Simulation summary

DFT (PBEsol) predicts that CoCu2Sn (P4/mmm) has a calculated energy band gap of 0.00 eV.